First-principles data

Task: estimate the HSE06-D3(BJ)//r2SCAN+rVV10 result for the etch step (*Ge)3GeCl + F(g) → (*Ge)2GeClF + *Ge• (F• breaking the Ge-Ge back bond) on (111) surface of germanium with every outermost atom terminated by a single chlorine atom (1.25 nm² cell) (remark: its electronic state is in doubt; its k-points omit Γ, so the gap may be too wide).
Answer: calculated thin-slab band gap including surface states after the reaction step and removal of any gaseous product 0.53 eV, highest occupied eigenvalue of the reacted slab, referenced to the vacuum level, with no gas-phase products present -6.38 eV and vacuum-aligned lowest unoccupied level of the product slab, free of gaseous products -5.85 eV

Q: What does transition-state theory on HSE06-D3(BJ) on r2SCAN+rVV10 geometries give for one P atom on free-standing pristine monolayer 1H-MoS2 (remark: not checked against measurements; the atom probably desorbs more easily than it passes; rough, by a factor of ten or more; no tunnelling)?
A: The common logarithm of the rate per second of passage over the barrier through the sheet, from where it lands, at 25 °C is -28.2 and the common logarithm of the rate per second of passage over the barrier through the sheet, from where it lands, at 400 °C is -6.0.

Q: What does r2SCAN+rVV10 give for the reaction O-AsCl2* + H2O → O-AsCl(OH)* + HCl (co-reactant's ligand exchange; following O-H* + AsCl3 → O-AsCl2* + HCl; the grafted As is bonded to one O of the surface) on (101) face of α-cristobalite (SiO2) bearing 4.9 single silanols (≡Si–OH) per square nanometre (1.63 nm² cell)?
A: The equilibrium length of the product's newly created As-O bond is 1.76 Å.

Task: estimate the r2SCAN with a full core hole result for an O atom (neighbours Ga at 1.80 Å (which has 4 O), Ga at 1.85 Å (5 O), Ga at 1.93 Å (5 O)) in amorphous ternary oxide containing indium and gallium in a mole ratio of 1 to 5 (defect-free, quenched sample 1, 1 eV broadening, energy scale calibrated to ZnO's measured peak) (remark: not checked against measurements; a learned potential made the glass).
Answer: O K-edge absorption intensity at the top of peak 1 of 3 (as a cross section) 1.18 Mb, σ_peak (O K-edge, 2nd of 3 peaks) 0.92 Mb and O K-edge XAS peak height (absolute cross section, 3rd of 3 peaks) 0.91 Mb

Q: What does HSE06 on r2SCAN geometries give for an O atom (neighbours Ga at 1.84 Å (which has 3 O), Ga at 1.84 Å (4 O), Ga at 1.92 Å (5 O); 3.07 Å from the defect) at an O vacancy (charge +1; the missing O was bonded to 2 Ga and 1 Zn; nearest metals Ga at 1.6 Å, Ga at 2.0 Å, Zn at 2.4 Å, Zn at 3.1 Å and Zn at 3.2 Å) in amorphous ternary oxide containing gallium and zinc in a mole ratio of 1 to 1 (remark: a learned potential made the glass; this form is never the stable one in HSE06)?
A: The s-projected atomic spin population (PAW sphere) is 0.006 electrons and the α minus β p-electron population in the atom's PAW sphere is 0.057 electrons.

Task: estimate the LAK ΔSCF on r2SCAN geometries result for an O atom (neighbours Zn at 1.95 Å (which has 4 O), Zn at 1.97 Å (4 O), In at 2.14 Å (5 O), In at 2.28 Å (4 O); 3.15 Å from the defect) at an O vacancy (charge 0; the missing O was bonded to 3 In and 1 Zn; nearest metals In at 2.0 Å, Zn at 2.4 Å, In at 2.5 Å, In at 2.5 Å and In at 3.0 Å) in a-In–Ga–Zn–O with cation ratio In:Ga:Zn = 1:3:6 (remark: not checked against measurements; a learned potential made the glass; it may ionize in a larger cell).
Answer: O 1s core-level binding energy shift relative to the O average in the defect-free film -0.60 eV

Q: What does DD-r2SCAN give for Sc replacing Si in 3C-carborundum (net spin 1 μB at charge 0 and 0 μB at charge -1) (remark: from an extrapolated curve; such barriers missed their lab check, and real ones can be far lower)?
A: The ΔE_b for hole capture, q = -1 (classical, from potential energy curves along the configuration coordinate) is 0.07 eV.

Q: What does r2SCAN+rVV10 give for Co/Cu(2 ML)/Ir(111) (single adatom, pseudomorphic film) (remark: not checked against measurements; the added element's arrangement is assumed)?
A: The ΔE_hop, easy direction is 0.058 eV and the energy barrier for the exchange mechanism with a surface atom is 0.319 eV.

Task: estimate the hybrid DFT (HSE06) result for near-interface Mg_Al in an a-Al2O3/a-InGa3Zn2O8 stack (0.0 Å into the amorphous InGa3Zn2O8 from interface 1, at a site bonded to 5 O) (remark: one site in one model; a metastable level; the glass itself may hold the carrier; this method missed its lab check).
Answer: 0/-1 CTL referenced to the VBM of amorphous InGa3Zn2O8 0.75 eV, (0/-1) charge transition level below the CBM of amorphous InGa3Zn2O8 2.11 eV, 0/-1 CTL referenced to the VBM of amorphous Al2O3 0.49 eV and (0/-1) charge transition level below the CBM of amorphous Al2O3 4.95 eV

Task: estimate the DFT (r2SCAN) result for cleavage through a sheet of Ti on Rh sites in the (111) plane of Rh (space group Fm-3m) (4.0 Ti per nm² or 1 per 4 primitive cells of the plane, neutral cell, cut between atomic planes 2.19 Å apart) (remark: r2SCAN probably overstates the clean faces' magnetism).
Answer: traction at a rigid opening displacement of 0.25 Å 29.3 GPa, traction at a rigid opening displacement of 0.45 Å 35.1 GPa, traction at a rigid opening displacement of 0.49 Å 35.2 GPa, traction at a rigid opening displacement of 0.65 Å 33.7 GPa, traction at a rigid opening displacement of 0.9 Å 28.3 GPa and traction at a rigid opening displacement of 1.4 Å 16.5 GPa

Task: estimate the PBEsol + Boltzmann transport result for Lu2Ni2Al (space group Immm, orthorhombic) (remark: the same calculation in r2SCAN missed its lab check).
Answer: ρ_ph along the a axis at 373 K 15.1 μΩ cm, phonon-limited electrical resistivity along b at 373 K 55.6 μΩ cm, electrical resistivity due to phonon scattering at 373 K, current along c 31.4 μΩ cm and ρ_ph,avg at 373 K (average over directions) 25.9 μΩ cm

Task: estimate the DFT (r2SCAN) result for vanadium diffusing by the vacancy mechanism in ruthenium monosilicide (space group Pm-3m, cubic) (on Si's site, paired with a vacancy of Si) (remark: not checked against measurements; the lone guest isn't fully relaxed).
Answer: solute–vacancy binding enthalpy at 0 K (positive when the pair is bound) 0.09 eV

Task: estimate the DFT (r2SCAN) result for Mn_Al substitutional defect at the coincidence-site interface of RuAl(110) and cubic (3C) SiC(111) with Si termination (substituting on the most open Al site, one solute atom per 1.64 nm², matched at 13:20 surface cells, rotated by 16.1°, SiC strained by 0.8% and -1.3%) (remark: not checked against measurements; an idealized interface, with no sites tried inside the SiC).
Answer: segregation energy relative to a substitutional site in bulk RuAl (negative = favorable segregation) 0.12 eV

Q: What does HSE06 on r2SCAN geometries give for AlP (F-43m) with 6.25% of the Al atoms replaced by Cd (1.5×10²¹ cm⁻³) (periodic array of neutral dopants, at the undoped r2SCAN lattice, no spin-orbit coupling) (remark: not checked against measurements)?
A: The E_F depth below E_V (undoped host in the RBA, same hole density p) is 0.216 eV and the density of states at E_F with the host bands unperturbed and E_F shifted to give the same hole concentration is 1e+22 per eV per cm³.

Q: What does RPBE//rev-vdW-DF2 give for the reaction HfCp2Cl2* + Si* → HfCp2Cl* + SiCl* on Si-terminated HfSi(210) (axes b < c < a) (remark: only an estimate, as no saddle converged; the top lies below the separated reactants or products)?
A: The activation energy relative to the separately adsorbed reactants is 0.80 eV.

Q: What does r2SCAN+rVV10//rev-vdW-DF2 give for HCOOH(a) → COOH(a) + H(a) on the Mo(321) surface with a preadsorbed chlorine density of 7.2 atoms/nm² (1.11 nm² cell) (remark: the same calculation in rev-vdW-DF2 missed its lab check on clean surfaces' barriers; the layer rearranges into a higher form than its reference, and a lower one may exist; the barrier may be too high, as the path starts above the reactants' lowest state)?
A: The activation energy (E_a) relative to the adsorbed reactant state is 0.69 eV.

Task: estimate the PBE0-D3(BJ)//ωB97X-D3(BJ) result for the reactant complex of the gas-phase ligand exchange HfI4 + In(CH3)3 → Hf(CH3)I3 + In(CH3)2I (singlet) (remark: not checked against measurements).
Answer: relative enthalpy ΔH at 298 K (isolated reactants taken as zero) -37.3 kJ mol⁻¹

Q: What does r2SCAN + a Boltzmann size-effect model give for LuAlSi (space group Cmcm, orthorhombic) ((101) top surface, current in that plane and perpendicular to [10-1], single crystal with fully diffuse surfaces) (remark: not checked against measurements; its bulk resistivity comes from a calculation that missed its lab check)?
A: The 295 K resistivity of a 5 nm-thick film is 65.7 μΩ cm, the 295 K resistivity of a 10 nm-thick film is 46.1 μΩ cm and the 295 K resistivity of a 20 nm-thick film is 35.6 μΩ cm.

Q: What does ωB97M-V//r2SCAN+rVV10 give for the ligand transfer F* + CH3COCl → Cl* + CH3COF, which hands Cl to a top Zr atom (originally bonded to 6 F) on (100)-oriented β-ZrF4 surface (1.54 nm² cell) (remark: not checked against measurements)?
A: The pre-reaction adsorption energy, negative for a bound state is -1.35 eV, the ΔE (separated reactants → separated products) is 0.05 eV, the ΔE from separated reactants to adsorbed products, prior to desorption is -0.44 eV and the desorption energy of the product molecule is 0.48 eV.

Q: What does r2SCAN+rVV10 give for the band of the Ga-O stretch of OH bonded to Ga (one mode per cell) at the reacting site after the step O-AlCl2* + H2O → O-AlCl(OH)* + HCl (earlier: AlCl3 monomer binds at O-H and loses Cl as HCl) on a-InGaZnO4 (6.9 OH/nm²) (1.2 nm² cell) (remark: not checked against measurements; one small patch, and a learned potential made the glass; noisy force constants; the product may have lower forms)?
A: The per-cell infrared absorption intensity for light polarized normal to the surface is 6.1 km/mol.

Task: estimate the r2SCAN molecular dynamics result for one impact of a neutral 5 eV H atom on bare TiN(100) (incident along the normal, on a line that passes 1.08 Å from N at the top and 1.12 Å from Ti 0.2 Å below the top, slab at 0 K, depths below the host's highest atom, negative above it) (remark: one trajectory, not a mean; leaves out the loss to the electrons, which may be larger).
Answer: projectile depth in the 13 fs snapshot -0.09 Å, projectile depth in the 15.2 fs snapshot -0.31 Å, projectile depth in the 19.7 fs snapshot -1.37 Å, projectile depth in the 22 fs snapshot -1.90 Å, projectile depth in the 24.3 fs snapshot -2.45 Å and projectile depth in the 28.9 fs snapshot -3.53 Å

Q: What does DFT (r2SCAN) give for an O atom (bonded to 2 In and 1 Ga; to 3 In and 1 Ga without the defect; 3.26 Å from the defect) at an O vacancy holding one H (charge -1; as H on metal; the missing O was bonded to 1 In, 2 Ga and 1 Zn; nearest metals Ga at 1.6 Å, Ga at 1.6 Å, Zn at 2.1 Å, In at 2.1 Å and In at 3.7 Å) in a-In–Ga–Zn–O with cation ratio In:Ga:Zn = 2:1:1 (remark: such values missed their lab check; a learned potential made the glass; it may ionize in a larger cell; metals trap two of the electrons, and in HSE06 such forms are almost never as stable as charge +1)?
A: The C_Q(¹⁷O) is 3.81 MHz and the quadrupolar asymmetry parameter η_Q is 0.81.

Q: What does harmonic transition-state theory on rev-vdW-DF2 give for the reaction Ni(EtCp)2* → Ni(EtCp)* + (EtCp)* on Ni/Si-terminated NiSi(111) precovered with 1.3 (EtCp) per nm² (1.54 nm² cell) (remark: this method missed its lab check on clean surfaces' barriers; any barrier to entering the layer is left out; DFT didn't follow the whole path)?
A: The log₁₀ of the reaction probability per gas-surface collision at 300 °C, without blocking by the layer is -1.8.

Q: What does RPBE + harmonic transition-state theory on rescaled rev-vdW-DF2 geometries and vibrations give for outward diffusion of B at the W(110) surface (1.8 B atoms/nm², from its most stable site 2.15 to 4.3 Å deep to that up to 2.15 Å deep) (remark: not checked against measurements)?
A: The log₁₀ k (T = 200 °C, k in s⁻¹) is -4.5, the log₁₀ k (T = 300 °C, k in s⁻¹) is -1.4 and the log₁₀ k (T = 400 °C, k in s⁻¹) is 0.8.